{"formula": "1L-HfS2 supported on Sb(01-12)", "xc": "r²SCAN+rVV10 with HSE06 band edges", "remark": "this method failed a lab check: a barrier's change between two contacts, against spectra", "Schottky barrier to the conduction band [eV]": 0.239, "Schottky barrier to the valence band [eV]": 1.814}
{"formula": "CuGa2 on a GaAs(110) substrate", "xc": "r²SCAN with HSE06 band edges", "remark": "this method failed its lab check", "Schottky barrier to the conduction band [eV]": 0.81, "Schottky barrier to the valence band [eV]": 0.42}
{"formula": "Au2Ga on a BeTe(110) substrate", "xc": "r²SCAN with HSE06 band edges", "remark": "this method failed its lab check", "Schottky barrier to the conduction band [eV]": 1.77, "Schottky barrier to the valence band [eV]": 0.64}
{"formula": "film of P6/mmm TaB2(10-12) on Pnma Sr3GeO(010)", "xc": "r²SCAN+rVV10 with HSE06 band edges", "remark": "this method failed a lab check: a barrier's change between two metals on one substrate", "Schottky barrier to the conduction band [eV]": 0.76, "Schottky barrier to the valence band [eV]": -0.10}
{"formula": "film of Pm-3m LuPd(100) on I-4 Cu2ZnSnS4(001)", "xc": "r²SCAN+rVV10 with HSE06 band edges", "remark": "this method failed a lab check: a barrier's change between two metals on one substrate", "Schottky barrier to the conduction band [eV]": 0.18, "Schottky barrier to the valence band [eV]": 1.15}
{"formula": "film of Cmcm NiB(010) on P6_3/mmc InSe(0001)", "xc": "r²SCAN+rVV10 with HSE06 band edges", "remark": "this method failed a lab check: a barrier's change between two metals on one substrate", "Schottky barrier to the conduction band [eV]": 0.03, "Schottky barrier to the valence band [eV]": 1.09}
{"formula": "Pd(111) bonded to scheelite-type BaWO4(001)", "xc": "r²SCAN+rVV10 with HSE06 band edges", "Schottky barrier to the conduction band [eV]": 2.72}
{"formula": "film of P6_3/mmc Ti2AlN(0001) on Pnma Sb2Se3(101)", "xc": "r²SCAN+rVV10 with HSE06 band edges", "remark": "this method failed a lab check: a barrier's change between two metals on one substrate", "Schottky barrier to the conduction band [eV]": 0.74, "Schottky barrier to the valence band [eV]": 0.60}
{"formula": "film of P6/mmm YCu5(10-10) on Amm2 SrNb6O16(010)", "xc": "r²SCAN+rVV10 with HSE06 band edges", "remark": "this method failed a lab check: a barrier's change between two metals on one substrate", "Schottky barrier to the conduction band [eV]": 0.01, "Schottky barrier to the valence band [eV]": 3.13}
{"formula": "film of Pnma Pd3B(010) on Fd-3m MgAl2O4(111)", "xc": "r²SCAN+rVV10 with HSE06 band edges", "remark": "this method failed a lab check: a barrier's change between two metals on one substrate", "Schottky barrier to the conduction band [eV]": 4.35, "Schottky barrier to the valence band [eV]": 2.92}
{"formula": "Os(0001) on HfGeO4(001) (scheelite structure)", "xc": "r²SCAN+rVV10 with HSE06 band edges", "Schottky barrier to the conduction band [eV]": 2.17}
{"formula": "TaAl3 on a Si(111) substrate", "xc": "r²SCAN with HSE06 band edges", "remark": "this method failed its lab check", "Schottky barrier to the conduction band [eV]": 0.57, "Schottky barrier to the valence band [eV]": 0.55}